Calculated properties

Crystal	Space group	System	Method	Formation enthalpy [eV per atom]
Zr3Tc2Tl	P4/mmm	-	r²SCAN	-0.37
tetragonal CdRb₂SiSe₄	No. 121	-	r²SCAN	-1.04
tetragonal Al₃Ti₂Li	No. 123	-	r²SCAN	-0.34
tetragonal AgRe₂Ti₃	No. 123	-	r²SCAN	-0.32
monoclinic CdCu₂GeSe₂S₂	No. 5	-	r²SCAN	-0.47
tetragonal Bi₂Ba₃O₆	No. 139	-	r²SCAN	-2.18
orthorhombic RuTaSi	No. 46	-	r²SCAN+rVV10	-0.69
cubic InHf₃C	No. 221	-	r²SCAN	-0.55
monoclinic La₂C₂F	No. 12	-	r²SCAN	-1.44
orthorhombic Ga₂Hf₃Sb	No. 57	-	r²SCAN	-0.62
triclinic SnK₂Se₃	No. 2	-	r²SCAN+rVV10	-1.05
tetragonal Mn₃₁AgN₃₂	No. 139	-	r²SCAN	-0.52
tetragonal ScCuBa₂O₄	No. 123	-	r²SCAN+rVV10	-2.85
tetragonal PbIn₂ZnP₄	No. 121	-	r²SCAN	-0.22
Ho6P5	C2/m	-	r²SCAN	-1.70
monoclinic H₃O₇UV	No. 14	-	r²SCAN+rVV10	-2.20
Cu2InGaS4	I-42m	-	r²SCAN+rVV10	-0.67
orthorhombic GaLa₃O₆	No. 36	-	r²SCAN+rVV10	-3.39
rhombohedral Fe₇Mn₆	No. 160	spin-unpolarized	r²SCAN	0.70
monoclinic InNa₃O₃	No. 14	-	r²SCAN	-1.60
tetragonal ZrSiS	No. 129	-	r²SCAN	-1.36
monoclinic V₂CrLi₃O₆	No. 12	-	r²SCAN	-2.51
trigonal Al₁₅ReC₈	No. 156	-	r²SCAN	0.07
Fe2WO6	P42/mnm	-	HSE06	-1.89